Simulation summary

| formula | space group | system | functional | remark | result |
|---|---|---|---|---|---|
| Hf5B6 | Cmmm | - | r²SCAN | - | E_f -0.9 eV per atom |
| LiCu2P(10-10) slab | P-3m1 | slab: large | r²SCAN | - | hydrogen adsorption energy calculated with the r²SCAN functional -0.34 eV |
| La12OCl34 | P-1 | - | HSE06 | - | calculated VBM–CBM gap 5.8 eV |
| SrMgZn2(NH2)3F5 | P1 | - | r²SCAN | - | E_ST (hole) 1.76 eV; STH level depth 3.58 eV |
| silicon diiodide | P6_3/m | - | r2SCAN+rVV10 | - | E_f -0.3 eV per atom |
| Sc5Rh2(111) slab | C2/c | - | r²SCAN | - | work function 2.9 eV |
| BaGa2Te2Se2(011) slab | Cccm | - | RPBE | relaxed again to a volume 11% larger than its try's | energy of hydrogen adsorption with the revised Perdew–Burke–Ernzerhof (RPBE) functional 1.22 eV |
| Ti2Nb2C3As | P6_3/mmc | - | GGA-PBEsol | - | E_f -0.8 eV per atom |
| TaNi2Ru | Cmcm | (001) surface, no spin | GGA-PBEsol | - | surface energy 2.7 J/m2 |
| K4Cu3NiS5(302) slab | Pm | - | r²SCAN | - | surface energy 0.3 J/m2 |
| Li12Ge2S5 | R-3m | - | r2SCANh | - | calculated VBM–CBM gap 1.3 eV |
| CoNbO4 | C2/m | - | r²SCAN | - | E_f -2.2 eV per atom |